Computed values

Within HSE06 (partly with r2SCAN force constants) + T-matrix and Boltzmann transport, niobium substituting for carbon (Nb_C) in 4H-silicon carbide (4H structure, niobium relaxes away from the quasi-cubic carbon site, net charge +1, 1 × 10^20 defects/cm^3, ignoring scattering by free carriers) (remark: the same calculation in r2SCAN missed its lab check on dopants that give free carriers; from a small supercell, whose images affect the defect strongly) is found to have a mean phonon-defect scattering rate τ⁻¹ at 2 THz from the mass perturbation VM alone of 0.72 ns⁻¹, a mean phonon-defect scattering rate τ⁻¹ at 3 THz from the mass perturbation VM alone of 5.1 ns⁻¹, a mean phonon-defect scattering rate τ⁻¹ at 4 THz from the mass perturbation VM alone of 28 ns⁻¹, a mean phonon-defect scattering rate τ⁻¹ at 6 THz from the mass perturbation VM alone of 350 ns⁻¹, a mean phonon-defect scattering rate τ⁻¹ at 8 THz from the mass perturbation VM alone of 95 ns⁻¹ and a mean phonon-defect scattering rate τ⁻¹ at 12 THz from the mass perturbation VM alone of 70 ns⁻¹.